Computed values

bare TiN(100), reaction RuCp2 → C10H9Ru* + H* (by C-H scission, with the H going to the surface's N; RuCp2 = bis(cyclopentadienyl)ruthenium) at a full inhibitor layer of acetic acid (bound by AcOH → C2H3O2* + ½ H2; 5.6 per nm²), less one molecule per cell,, 1.78 nm² cell, gas at 10 Pa / transition-state theory on r²SCAN+rVV10 (remark: not checked against measurements; with estimated vibrations) / log10 of the attempt frequency for reaction from the adsorbed state in s⁻¹ at 250 °C: 12.8 / decadic logarithm of the rate coefficient in s⁻¹ for reaction out of the adsorbed state at 250 °C: -3.5
Si$_{2}$Ti (Fddd), interstitial Br (Br$_{\mathrm{i}}$) diffusion, stable configuration: substitutional Br plus the Si it ejects, parallel to [001], the direction of highest diffusivity, shortest cell edge a, longest c, in 1 bar HBr and an equal pressure of H$_{2}$, treated as a dilute solid solution with no compound phases forming / RPBE + harmonic transition-state theory on rescaled r²SCAN geometries and vibrations (remark: not checked against measurements; the small cell strains the saddle, raising its energy) / log₁₀[Φ/(atoms m⁻¹ s⁻¹)] at 100 °C: -76.3 / log₁₀[Φ/(atoms m⁻¹ s⁻¹)] at 400 °C: -34.8 / log₁₀[Φ/(atoms m⁻¹ s⁻¹)] at 800 °C: -15.5
tetragonal (P42/nmc) ZrO2 with Ce on 12.5% of the cation sites, with the dopants clustered on neighbouring sites, stress-free, Zr28Ce4O64 cell / r2SCAN meta-GGA (remark: the same calculation in r2SCAN+rVV10 missed its lab check) / orientationally averaged static dielectric constant, clamped cell: 59.7 / smallest principal static relative permittivity, strain-clamped: 19.9 / intermediate principal static κ at fixed strain: 79.3 / greatest principal value of the static relative permittivity tensor at zero strain change: 79.9
bare Ir(111), reaction Ru(tmm)(CO)3 → C7H5O3Ru* + H* (by C-H scission; Ru(tmm)(CO)3 = tricarbonyl(trimethylenemethane)ruthenium), 1.02 nm² cell / optB88-vdW//r²SCAN+rVV10 (remark: not checked against measurements) / reaction energy before product desorption, relative to the separated reactants: -2.57 eV
decomposition of adsorbed SiH$_{2}$OC(CH$_{3}$)(CHC(CH$_{3}$)(O)) to adsorbed acetylacetonate and adsorbed SiH$_{2}$ on the ruthenium/silicon-terminated (110) face of RuSi in the CsCl structure, acac: acetylacetonate / optB88-vdW//rev-vdW-DF2 (remark: the same calculation in rev-vdW-DF2 missed its lab check) / activation energy (E$_{a}$) relative to the adsorbed reactant state: 1.04 eV
entrance-channel complex of the gas-phase MoOF$_{4}$ + CH$_{3}$OH → MoO(CH$_{3}$O)F$_{3}$ + HF protolysis, in the singlet electronic state / ωB97M-V//ωB97X-D3(BJ) (remark: not checked against measurements) / relative enthalpy at 298 K (vs. separated reactants): -76.9 kJ/mol
sodium interstitial in amorphous InGaZnO$_{4}$, in charge state +1, mean value across supercells / PBEsol on r²SCAN geometries (remark: not checked against measurements; a learned potential made the glass) / E$_{m}$ (10 Å, from lowest-energy site): 1.89 eV
Pd_N in free-standing monolayer h-BN / rev-vdW-DF2 (remark: a lower bound, as the guest's own compounds aren't counted; not checked against measurements) / defect formation energy in the neutral charge state, B-rich limit, bulk fcc Pd as the Pd reservoir: 4.37 eV / defect formation energy in the neutral charge state, N-rich limit, bulk fcc Pd as the Pd reservoir: 6.92 eV
2×1-reconstructed Si(001), otherwise H-terminated, reaction Ga(CH3)3(g) → Ga(CH3)2* + CH3* (dissociative adsorption) at the two atoms of one dimer (bare Ge and bare Ge), 2.36 nm² surface cell / RPBE//r²SCAN+rVV10 (remark: not checked against measurements) / adsorption energy prior to reaction, negative for binding: 0.07 eV / reaction energy relative to the separated reactants: -1.34 eV
β-Si3N4 (P63/m), interstitial N, net spin 1 μB at charge 0 and 0 μB at charge -1, in a metastable form at charge 0 / HISS (remark: from an extrapolated curve; such barriers missed their lab check, and real ones can be far lower) / classical hole capture barrier at charge -1 from the configuration coordinate diagram: 0.12 eV
gas-phase dissociation HfCpF3⁺ → HfF3⁺ + Cp / ωB97M-V//ωB97X-D3(BJ) (remark: not checked against measurements) / energy of dissociation at 0 K: 3.10 eV
gas-phase reaction TiBr4 → TiBr3 + Br / PBE0-D3(BJ) (remark: not checked against measurements) / ΔH_298K of reaction: 302.8 kJ/mol / reaction entropy at 298 K and 1 bar: 150 J/(mol K)
a free-standing (111) film of 5 cation layers cut from polar orthorhombic (Pca21) HfO2, polar axis c, 1×2 cell, with 3 × (F⁻ added on the positive face and O replaced by F on the negative face) per 90 Å² cell / LDA on r²SCAN+rVV10 geometries (remark: not checked against measurements) / polymorph energy of the bulk from which the slab was cut, measured from the monoclinic (P21/c) bulk: 48.6 meV per cation / vacuum level (VL) offset of the +P face with respect to the −P face: 0.63 eV
CH$_{2}$CCH$_{2}$ adsorbed on the Al/Rh termination of RhAl(110) / optB88-vdW//rev-vdW-DF2 (remark: the same calculation in rev-vdW-DF2 missed its lab check on binding energies) / ΔG of adsorption at 200 °C and a pressure of 10 Pa, harmonic adsorbate model: -0.24 eV / ΔG of adsorption at 300 °C and a pressure of 10 Pa, harmonic adsorbate model: 0.03 eV / ΔG of adsorption at 400 °C and a pressure of 10 Pa, harmonic adsorbate model: 0.30 eV
the gas-phase reaction POCl3 + HF → POFCl2 + HCl / CCSD(T)//PBE0-D3(BJ) (remark: not checked against measurements; the barrier from the reactants' complex may be much higher) / apparent enthalpy barrier of the single step at 298 K, relative to infinitely separated reactants: 209.1 kJ/mol
CH2 adsorbed on Si-terminated ZrSi2(021) (axes c < a < b) / rev-vdW-DF2 / q$_{ads}$ (Bader): -1.10 e / adsorbate-induced work function change, one adsorbate per 0.92 nm²: -0.11 eV / highest-frequency harmonic mode of the adsorbate: 3052 cm⁻¹
SiTi$_{3}$ (P4$_{2}$/n) / rev-vdW-DF2 / E$_{f}$: -0.49 eV per atom
GaAs (F-43m), interstitial Ni at the As core of the 90° Shockley partial, Burgers vector 1/6⟨112⟩, line along ⟨110⟩, glide plane (111), core structure: glide set, with the double-period reconstruction, one defect per 16.0 Å of line / r2SCAN meta-GGA (remark: not checked against measurements) / charge transition level ε(+1/0) in the bulk, relative to the VBM: 0.17 eV
the gas-phase protolysis MoCl4 + HI → MoCl3I + HCl / transition-state theory with Eckart tunneling on ωB97M-V//ωB97X-D3(BJ) (remark: this method missed its lab check on rates) / base-10 logarithm of the limiting high-pressure rate constant k$_{∞}$ in cm³ molecule⁻¹ s⁻¹ at 100 °C: -21.3 / base-10 logarithm of the limiting high-pressure rate constant k$_{∞}$ in cm³ molecule⁻¹ s⁻¹ at 200 °C: -19.4 / base-10 logarithm of the limiting high-pressure rate constant k$_{∞}$ in cm³ molecule⁻¹ s⁻¹ at 300 °C: -18.2 / base-10 logarithm of the limiting high-pressure rate constant k$_{∞}$ in cm³ molecule⁻¹ s⁻¹ at 400 °C: -17.3
dissociative ionization of gaseous ZrHCl into ZrCl + H⁺ + 2 e⁻ by electron impact / ωB97M-V//ωB97X-D3(BJ) (remark: not checked against measurements; a ground state's spin is unsure) / thermochemical threshold E$_{th}$(0 K): 16.58 eV
amorphous In-Ga-Zn oxide (In:Ga:Zn = 1:3:2), Ga atom (bonded to 4 O at 1.82 to 1.89 Å) (the lower in coupling of 2 such), defect-free, quenched sample 2 / LAK on r²SCAN geometries (remark: such values missed their lab check; a learned potential made the glass; the sign means little, as η is near 1) / C_Q (e²qQ/h) of ⁷¹Ga: 9.7 MHz
SiC (P63mc), B on Si's site at the double Shockley stacking fault (6,2) on (0001), 4H polytype, Zhdanov numbers counted towards the Si face, charge -1, relative to its hexagonal site in the bulk on the polar fault's lower-energy side / r²SCAN (VASP) (remark: not checked against measurements; uncertain by about 0.01 eV from the potential step across the fault) / segregation energy E$_{seg}$ (negative if favorable) in locally cubic stacking, 0.9 Å from the fault center on the anion-face side: 0.178 eV / site energy at 1.6 Å from the fault center toward the cation face (cubic stacking): 0.114 eV / segregation energy E$_{seg}$ (negative if favorable) in locally cubic stacking, 3.5 Å from the fault center on the anion-face side: 0.239 eV / site energy at 4.1 Å from the fault center toward the cation face (cubic stacking): 0.051 eV / site energy at 14.2 Å from the fault center toward the cation face (cubic stacking): 0.038 eV
bare Mo(110) surface, reaction [C4H7O]* + MoCl5 → Cl* + [C4H7O]MoCl4* at a full inhibitor layer of butanal (bound by butanal → C4H7O* + ½ H2; 5.9 per nm²), less one molecule per cell,, 1.54 nm² supercell / optB88-vdW//r²SCAN+rVV10 (remark: not checked against measurements) / reaction energy before product desorption, relative to the separated reactants: -1.71 eV
amorphous In-Ga-Zn oxide (In:Ga:Zn = 3:1:1), In atom (with a share of the trapped electrons; neighbours O at 2.12, 2.23, 2.25 and 2.28 Å; H at 2.03 Å; nearest metal Ga at 2.76 Å; 1.98 Å from the defect) at an O vacancy holding one H (charge -1; as H on metal; the missing O was bonded to 3 In and 1 Ga; nearest metals Ga at 1.4 Å, In at 2.0 Å, In at 2.5 Å, In at 3.6 Å and Ga at 3.9 Å) / LAK on r²SCAN geometries (remark: such values missed their lab check, which had only other elements; a learned potential made the glass; metals trap two of the electrons, and in HSE06 such forms are almost never as stable as charge +1) / ¹¹⁵In NMR quadrupolar coupling parameter C_Q: 219 MHz / asymmetry parameter η of the electric field gradient tensor: 0.53